Calculated properties

silicon (100)-(2×1) surface with one NH2 group and one hydrogen atom per dimer and the groups lined up on one side of the row, band of the rock of CH3 bonded to Si (mixed with the antisymmetric Si-C stretch of CH3 bonded to Si; the 2nd highest in wavenumber of 3 such; 2 modes per cell) at the reacting site after the step N-H* + SiMe3(NMe2) → N-SiMe3* + HNMe2, 1.2 nm² surface cell
functional: r²SCAN+rVV10
remark: the product may have lower forms
band composition (share of the assigned motion): 68 %